Calculated properties

* reaction Rh(EtCp)(chd)* → Rh(cyclo[C(CHCH3)CHCHCHCH])(chd)* + H* on Rh(111) precovered with 7.6 O per nm², 1.57 nm² cell, chd: 1,3-cyclohexadiene: harmonic transition-state theory on rev-vdW-DF2 (remark: this method missed its lab check on clean surfaces' barriers; the layer has a lower arrangement that the search missed; the barrier may be too high, as the path starts above the reactants' lowest state; counts from the reactant's rearranged layer; the top may be too high, as its layer is in a higher form than the reactant's; the search may have missed a lower arrangement of the layer; any barrier to entering the layer is left out; may be too fast, as any rise to the separated fragments isn't counted) log10 of the reaction probability per collision from the gas (300 °C, if the layer doesn't block it) -0.2
* antipolar Pbca HfO$_{2}$ co-doped with 12.5% Y and 6.25% Ti on the cation sublattice and charge-compensated by 3.12% vacancies on the O sublattice, relaxed lattice parameters and positions (zero stress), one Hf$_{26}$Y$_{4}$Ti$_{2}$O$_{62}$ SQS, no configurational averaging: DFT-LDA (remark: not checked against measurements) shortest edge of the pseudocubic cell 4.985 Å, middle edge of the pseudocubic cell 5.047 Å, longest edge of the pseudocubic cell 5.182 Å
* lone strontium atom on a free-standing one-layer 1T-HfSe$_{2}$ membrane with one missing Se atom in the top face, adsorbed from above: r²SCAN+rVV10 Bader charge of Sr 1.42 e, shortest Sr-Se distance 3.10 Å, shortest Sr-Hf distance 3.60 Å
* substitutional In on an Hf site near the amorphous HfO$_{2}$/amorphous In$_{3}$GaZn$_{2}$O$_{8}$ interface, a-HfO$_{2}$ side, 5.6 Å from interface 2, site with 6 O nearest neighbors: HSE (remark: one site in one model; involves a charge at which the stack's own anions bond to each other; this method missed its lab check) transition level above valence band of amorphous In3GaZn2O8 (+1/-1) 1.32 eV, transition level below conduction band of amorphous In3GaZn2O8 (+1/-1) 0.94 eV, transition level above valence band of amorphous HfO2 (+1/-1) 1.23 eV, transition level below conduction band of amorphous HfO2 (+1/-1) 4.33 eV
* amorphous InGaZnO_x (In/Ga/Zn molar ratio 3/1/1), In atom (with a share of the trapped electrons; neighbours O at 2.09, 2.17, 2.26 and 2.31 Å; nearest metal In at 2.85 Å; 1.78 Å from the defect) at an O vacancy (charge 0; the missing O was bonded to 4 In; nearest metals In at 1.8 Å, In at 1.9 Å, In at 2.3 Å, In at 2.8 Å and Zn at 3.8 Å): HSE06 ΔSCF on r²SCAN geometries (remark: not checked against measurements; a learned potential made the glass; the structure isn't a minimum in HSE06; includes a lasting rearrangement of the glass) core-level In 3d binding-energy shift (relative to its element's mean in the defect-free film) -0.12 eV
* β-Si$_{3}$N$_{4}$, complex of a Ti-for-Si substitution and the H interstitial, net spin moment: 0 μB for charge +1, 1 μB for charge 0, metastable defect configuration for charge 0: r²SCAN (remark: from an extrapolated curve; such barriers missed their lab check, and real ones can be far lower) classical capture barrier from the configuration-coordinate curves (electron capture at charge +1) 1.43 eV
* TaB$_{2}$ (P6/mmm), vacancy-mediated Sn diffusion, substitutional on the Ta site, paired with V_Ta: r²SCAN (remark: this method missed its lab check; the ideal crystal is unstable in this method) activation energy of diffusion at a fixed vacancy concentration 4.61 eV
* N$_{2}$H$_{4}$ on Cl/Ru(0001) at an Cl precoverage of 5.9 atoms/nm², simulation cell of 1.02 nm² in the surface plane: r²SCAN+rVV10//rev-vdW-DF2 (remark: the same calculation in rev-vdW-DF2 missed its lab check on clean surfaces) adsorption energy (negative if bound) -2.03 eV, change in adsorption energy from the clean surface (positive if weaker) -0.12 eV
* amorphous ternary oxide containing indium and zinc in a mole ratio of 1 to 1, In atom (bonded to 5 O; 2.83 Å from the defect) at an O vacancy (charge +2; the missing O was bonded to 2 In and 2 Zn; nearest metals Zn at 2.4 Å, In at 2.5 Å, Zn at 2.7 Å, In at 2.8 Å and Zn at 2.9 Å): LAK on r²SCAN geometries (remark: such values missed their lab check, which had only other elements; a learned potential made the glass) quadrupole coupling C_Q of ¹¹⁵In -99 MHz
* (000-1) face of 4H-SiC with one H on each top C atom, after adsorbing 8.1 H atoms per nm², removal of one surface atom as SiH3(g), lateral cell area of 0.98 nm²: r²SCAN+rVV10 (remark: not checked against measurements; a rebuilt layer, which a real surface needn't reach; an upper bound; on the hexagonally stacked one of this polytype's two terraces) removal energy (at the easiest site found, with any ligands taken from the surface) 3.49 eV
* freestanding (-111)-oriented monoclinic Hf$_{0.5}$Zr$_{0.5}$O$_{2}$ (P21/c) thin film with a thickness of 6 cation layers, Hf/Zr alternate-plane ordering, clean, 1 Be-for-Hf substitution and 1 V_O per 44 Å² surface unit cell, dopants in the surface cation plane: PBEsol on r²SCAN+rVV10 geometries (remark: not checked against measurements) solution energy (taking up wurtzite BeO and giving off monoclinic HfO2) 1.059 eV per Be, change on doping in the vacuum-level step (face near the dopants minus far face) 0.24 eV
* monoclinic HfO2 (P21/c), Ca on Hf's site next to a vacancy of O, charge -1, spin 1/2, on the O site with 3 Hf at a mean 2.08 Å, about C1 symmetry, nucleus: Hf with 6 O at 2.03 to 2.22 Å, with the most spin: PBEsol on HSE06 geometries net spin on the atom (in its Voronoi cell) 0.304 electrons
* amorphous InGaZnO_x (In/Ga/Zn molar ratio 2/1/3), O atom (bonded to 1 In and 3 Zn; 3.72 Å from the defect) at interstitial H (charge +1; as a hydroxyl; nearest metals Zn at 2.4 Å, In at 2.5 Å, Zn at 2.7 Å, In at 2.7 Å and Ga at 3.0 Å): r²SCAN (remark: not checked against measurements; a learned potential made the glass; includes a lasting rearrangement of the glass; without the cell's charged background, about 0.2 eV higher per unit of positive charge; with the core hole its sign may differ) initial-state O 1s binding-energy shift (relative to its element's mean in the defect-free film) 0.27 eV, initial-state O 1s binding-energy shift (relative to the same atom without the defect) 0.37 eV
* the reaction CH3I* → CH3* + I* on Al-terminated D023-ZrAl3(110): rev-vdW-DF2 C-I distance in the transition state (breaking bond) 2.64 Å, magnitude of the transition state's imaginary frequency (rigid slab) 296 cm-1, net Bader charge on the adsorbate in the transition state -0.54 e, zero-point correction to the forward barrier -0.06 eV
* planar-constrained hexagonal h-AlN with 12.5% of the cations replaced by Sr and 12.5% by Hf, relaxed lattice parameters and positions (zero stress), one Al$_{36}$Sr$_{6}$Hf$_{6}$N$_{48}$ SQS, no configurational averaging: r²SCAN (remark: not checked against measurements) lattice constant a 3.518 Å, lattice constant c 4.299 Å
* c-BAs, complex of an As antisite on the B site and an As antisite on the B site, ground-state structure at each charge state q: DD-r²SCAN (remark: the spin is unsure; the pair may not be bound; not checked against measurements) relaxation volume (charge +2, Fermi level at the valence band top) 35.2 Å³, relaxation volume (charge +2, Fermi level at the conduction band bottom) 33.2 Å³, slope of the formation energy with tensile biaxial strain in the (001) plane (charge +2, Fermi level at the valence band top, minimum over orientations) -524 meV/%, slope of the formation energy with tensile biaxial strain in the (001) plane (charge +2, Fermi level at the valence band top, maximum over orientations) -423 meV/%, slope of the formation energy with tensile strain under uniaxial stress along [110] (charge +2, Fermi level at the valence band top, minimum over orientations) -279 meV/%, slope of the formation energy with tensile strain under uniaxial stress along [110] (charge +2, Fermi level at the valence band top, maximum over orientations) -198 meV/%